First-principles data

Within GGA-PBEsol, Hf2Zr3Ti3N8 (P2/m) (-1.5% biaxial strain in the (001) plane) is found to have a maximum first-shell bond length around nitrogen of 2.314 Å and a lattice strain Δd/d0 of the (001) planes of 0.634 %.
YScIn2N4 (Cm) (+1% biaxial strain in the (100) plane) was studied in r²SCAN, where its maximum first-shell bond length around nitrogen equals 2.413 Å and its lattice strain Δd/d0 of the (100) planes equals -0.516 %.
Within GGA-PBEsol, Sn2Ge3SiN8 (Cm) (-2.4% uniaxial strain along [001]) is found to have a maximum first-shell bond length around nitrogen of 2.132 Å and a mean strain normal to the load axis of 0.557 %.
Sn3GeSi2N8 (Pm) (-1.5% biaxial strain in the (010) plane) was studied in GGA-PBEsol, where its maximum first-shell bond length around nitrogen equals 2.027 Å and its lattice strain Δd/d0 of the (010) planes equals 0.672 %.
Within LDA, SiGe5N8 (Pm) (+1.5% biaxial strain in the (001) plane) is found to have a maximum first-shell bond length around nitrogen of 1.876 Å and a lattice strain Δd/d0 of the (001) planes of -1.289 %.
Zr2Mo5CrN8 (P2/m) (at 9 GPa) was studied in r²SCAN, where its maximum first-shell bond length around nitrogen equals 2.258 Å and its (V − V0)/V0 equals -2.610 %.
Within GGA-PBEsol, ScInAl4N6 (Cm) (-0.75% biaxial strain in the (010) plane) is found to have a maximum first-shell bond length around nitrogen of 2.185 Å and a lattice strain Δd/d0 of the (010) planes of 0.633 %.
Sn3Si3N8 (Pm) (+2.4% biaxial strain in the (010) plane) was studied in r²SCAN, where its maximum first-shell bond length around nitrogen equals 2.025 Å.